Computed values

At the r2SCAN+rVV10 level, CdZnAs₂ (space group Pca2₁) shows an elastic shear modulus of 28 GPa and a Young's modulus of 73 GPa.

At the r2SCAN+rVV10 level, KSi₃As₃ (space group Pmn2₁) shows an elastic shear modulus of 16 GPa and a Young's modulus of 42 GPa.

At the r2SCAN+rVV10 level, Pb2Se11 (space group P1) shows an elastic shear modulus of 9 GPa and a Young's modulus of 24 GPa.

According to r2SCAN, KInSe₂ (space group Pbca) has an elastic shear modulus of 7 GPa and a Young's modulus of 19 GPa.

At the r2SCAN level, TiW3Re2 (space group P-3m1) shows an elastic shear modulus of 154 GPa and a Young's modulus of 396 GPa.

According to r2SCAN, VMn (space group Pm3̄m) (no spin) has an elastic shear modulus of 138 GPa and a Young's modulus of 353 GPa.

According to r2SCAN, La₂YGa₃Al₂O₁₂ (space group I4₁/acd) has an elastic shear modulus of 90 GPa and a Young's modulus of 230 GPa.

At the r2SCAN+rVV10 level, Ca4SnO5 (space group I4/m) shows an elastic shear modulus of 65 GPa and a Young's modulus of 165 GPa.

According to r2SCAN, K₂Ag₃S₂I (space group R3̄m) has an elastic shear modulus of 6 GPa and a Young's modulus of 16 GPa.

At the r2SCAN level, Si₁₅As₁₁ (space group P2/m) shows an elastic shear modulus of 18 GPa and a Young's modulus of 42 GPa.

At the r2SCAN+rVV10 level, Na₂(H₂O₂)(PF₆)₂ (space group P1̄) shows an elastic shear modulus of 10 GPa and a Young's modulus of 25 GPa.

At the r2SCAN+U level, RaUO₄ (space group Pbcm) shows an elastic shear modulus of 43 GPa and a Young's modulus of 112 GPa.

At the r2SCAN+rVV10 level, SrPbO₂ (space group P2₁/m) shows an elastic shear modulus of 19 GPa and a Young's modulus of 48 GPa.

At the r2SCAN+rVV10 level, HfTe₄ (space group P4/mcc) shows an elastic shear modulus of 25 GPa and a Young's modulus of 60 GPa.

According to r2SCAN+rVV10, RbAg₂ (space group P6/mmm) has an elastic shear modulus of 10 GPa and a Young's modulus of 27 GPa.

According to r2SCAN, CaZn2OS2 (space group P3m1) has an elastic shear modulus of 34 GPa and a Young's modulus of 89 GPa.